DFT results

Formula & Case & Method & Remark & Result \\
\hline
gaseous Ga(NH3)⁻ & triplet, in loosely held pieces, anion of: amminegallium & PBE0-D3(BJ)//ωB97X-D3(BJ) & the singlet is spin-contaminated, so the true gap is probably about twice this & ΔE(triplet → singlet) excluding zero-point energy 0.17 eV \\
uncharged aqueous species [InCl$_{2}$(OH)(H$_{2}$O)$_{3}$] & octahedral, singlet & B3LYP-D4/C-PCM with no outer waters & - & shortest In–Cl bond length 2.459 Å; longest In–Cl bond length 2.473 Å; In–O(hydroxo) bond length 2.075 Å; shortest In–O$_{w}$ bond distance 2.328 Å; longest In–O(aqua) distance 2.378 Å \\